Calculated properties

With HSE06, we obtain for the (1 1 0) orthorhombic V$_2$MoSi surface in Ama2, No. 40 (thickness t = 3.8 Å) a computed E$_{gap}$ of 0.0 eV. With r2SCAN, we obtain for monoclinic Nb$_2$Mo$_8$CuPtAl$_4$ in Cm, No. 8 a density of 8.917 g/cm3, a mean distance to the closest neighbouring atom of 2.523 Å, a lattice parameter a of 9.783 Å, a cell length b of 9.849 Å, a lattice constant c of 7.053 Å and a conventional unit cell angle β of 133.7 °.